With r2SCAN+rVV10//rev-vdW-DF2, we obtain for Cl transfer to the surface (SiH2Cl2* → SiH2Cl* + Cl*) on the Si-terminated Mo3Si(110) slab with a preadsorbed Mo layer of 17.7 atoms nm⁻² (1.35 nm² surface supercell) (remark: the same calculation in rev-vdW-DF2 missed its lab check on clean surfaces' barriers; a reactant or product has no intact minimum; further bonds break past the saddle) an ETS relative to the gas-phase reactant of -1.34 eV.